Cd3HgZnSe5 [Cm]
functional: PBEsol
volume per atom: 27.0 Å^3/atom